First-principles data

* (101) HgBeS$_2$ surface (I$\bar{4}$2d), terminated by a half-occupied layer of S, with Hg beneath, from the bulk band edges: DFT-r2SCAN valence band maximum below the vacuum level 6.55 eV
* (10$\bar{1}$1) Mg$_2$PtZn$_3$ surface (R$\bar{3}$m), PtZn$_2$-terminated, with Mg beneath: DFT-r2SCAN work function 4.67 eV
* CaCu2O3 (Pmmn), (001) surface, ending in Ca over O, from the bulk band edges: DFT-HSE06 (remark: The ionisation energy lies outside the usual range, so it may be wrong) valence band maximum below the vacuum level 2.56 eV
* (010) monoclinic AlNbO$_4$ surface, AlNbO$_4$-terminated, with AlNbO$_4$ beneath, from the bulk band edges: DFT-HSE06 valence band maximum below the vacuum level 9.34 eV
* MoNCl3 (P-1): r2SCAN+rVV10 ΔE$_f$ -0.90 eV/atom
* m-ZrO$_2$, H-Sr pair (H$_\text{i}$–Sr$_\text{Zr}$): DFT-HSE06 (remark: shallow levels aren't counted) lowest charge at which the defect is stable -3 e
* Mn$_2$TaSe$_6$ (C2/m): r2SCAN+rVV10 net moment μ$_{net}$ of the free-standing layer 6.87 μB per formula unit, geometric thickness of one layer (without vdW radii) 3.07 angstrom, interlayer spacing in the crystal 5.96 angstrom, d$_{min}$ (interlayer, atom to atom) 3.52 angstrom
* NiAl$_2$Se$_4$ (R$\bar{3}$m): r2SCAN+rVV10 exfoliation energy normalised by in-plane area 15.4 meV Å⁻², exfoliation energy per atom 27 meV per atom, ionisation energy of the monolayer 4.79 eV, electron affinity (EA) of a single layer 3.54 eV
* (10$\bar{1}$) CuTi$_2$O$_2$(PO$_4$)$_2$ surface (P2$_1$/c), TiO$_2$-terminated, with O beneath, from the bulk band edges: DFT-r2SCAN valence band maximum below the vacuum level 7.12 eV
* zinc-blende InP, Sb$_\text{i}$ diffusion, +1 charge state: DFT-r2SCAN 3D migration barrier 1.04 eV
* (100) Ba$_3$SnP$_3$ surface (P2$_1$/c), terminated by a half-occupied layer of Ba, with P beneath: r2SCAN+rVV10 outward relaxation of surface Ba atoms relative to the slab center -0.29 angstrom
* (10$\bar{1}$0) alpha-Zr$_2$N$_2$S surface, terminated by a half-occupied layer of S, with ZrN beneath, from the bulk band edges: DFT-r2SCAN electron affinity 4.82 eV
* AgSnO(AsO4) (C2/c, monoclinic), tin-site vacancy (V_Sn): r2SCAN with HSE06 band edges (1−/2−) CTL above the VBM 0.41 eV, (1−/2−) CTL below the CBM 1.88 eV
* beta-Ga2O3 (C2/m), Ca on Ga's site next to Ti on Ga's site: DFT-HSE06 total magnetic moment in charge state +1 1 μB, total magnetic moment in charge state 0 0 μB
* (110) HfOS surface (P2$_1$3), S-terminated, with HfOS beneath, from the bulk band edges: DFT-r2SCAN electron affinity 3.49 eV
* GeSeS (P2$_1$/c), Se antisite on the S site (Se$_\text{S}$): r2SCAN+rVV10 with HSE06 band edges ZPL energy for electron capture by the +1 charge state 2.45 eV, Franck–Condon relaxation energy on electron trapping by the +1 charge state 0.48 eV, mean phonon energy ħω for electron capture at q = +1 24 meV, lower bound on the HR factor for electron capture at charge +1 20.4, classical barrier for nonradiative electron capture in the +1 charge state 2.00 eV, luminescence peak if a centre of charge +1 captures an electron radiatively 1.97 eV